Simulation summary

compound	theory	remark	result
interface between BaTi and a-ZrO2	r2SCAN with HSE06 band edges	a learned potential made the glass; doubtful	p-type barrier height 4.36 eV
Sr3SnO(100) contact on Hg2GeSe4(001)	r2SCAN+rVV10 with HSE06 band edges	this method failed a lab check: a barrier's change between two metals on one substrate	n-type barrier height -0.186 eV; p-type barrier height 1.31 eV
P21/c As2S3(010) on P-3m1 CaMg2As2(0001)	r2SCAN+rVV10	-	interface separation energy 0.539 J/m²; shortest interfacial contact distance 2.50 Å; interface dipole barrier 0.796 eV
film of WSe2(0001) on Ag2GeS3(010)	r2SCAN+rVV10	-	interface separation energy 0.308 J/m²; shortest interfacial contact distance 3.27 Å; interface dipole barrier -0.159 eV